DFT results

Ge₆SiC [No. 160], +1% uniaxial deformation along [0001]
functional: MACE-MPA-0 (machine-learned potential)
energy relative to the unstrained cell: 0.696 meV/atom
uniaxial stress, positive in tension: 1.100 GPa

Rb₂InScS₄ [No. 164]
functional: DFT (PBEsol)
static permittivity: 13.5

CsRbCaCl₂Br₂ [No. 107]
functional: mBEEF
energy of formation: -2.39 eV/atom

BaSn₂I₆ [No. 166]
functional: HSE06 hybrid DFT
theoretical band gap: 2.35 eV

calcite CaCO3 [R-3c], at 4 GPa
functional: DFT (PBEsol)
theoretical smallest direct gap: 5.166 eV

Mg₂Cd₃S₄Se [No. 160]
functional: HSE06 hybrid DFT
lattice constant a: 4.135 Å
lattice constant c: 50.71 Å
density: 3.934 g/cm³
mean distance to the nearest neighbour: 2.512 Å
shortest distance from S to its first shell of neighbours: 2.450 Å
longest distance from S to its first shell of neighbours: 2.553 Å

V4NbC4 [I4/m]
functional: revTPSS
density of states within about 0.2 eV of the Fermi level: 0.672 states/eV per atom

CsNaMoCl₆ [No. 149], +1.2% biaxial strain parallel to (0001)
functional: r2SCAN meta-GGA
remark: without LO-TO splitting
top optical phonon: 324 cm-1

Al2GeO [I-42d]
functional: r2SCAN meta-GGA
energy of formation: -1.01 eV/atom

Sr3GaO [Pm-3m]
functional: PET-OMAD-S (machine-learned potential)
remark: without LO-TO splitting
top optical phonon: 247 cm-1

TiRhCuSn [No. 216]
functional: r2SCAN meta-GGA
lattice constant a: 6.261 Å
density: 9.013 g/cm³
mean distance to the nearest neighbour: 2.711 Å

HfZn₃ [No. 123]
functional: HSEsol+SOC
theoretical band gap: 0.00 eV